Simulation summary

DFT-r2SCAN predicts that an In atom (bonded to 5 O; to 6 O without the defect; 2.19 Å from the defect) at an O vacancy (charge +2; the missing O was bonded to 3 In and 1 Ga; nearest metals Ga at 2.2 Å, In at 2.2 Å, In at 2.3 Å, In at 2.6 Å and Ga at 3.4 Å) in amorphous InGaZnO4 (remark: such values missed their lab check, which had only other elements; a learned potential made the glass) has an indium-115 quadrupolar coupling C_Q of 195 MHz and a quadrupolar asymmetry parameter η_Q of 0.24.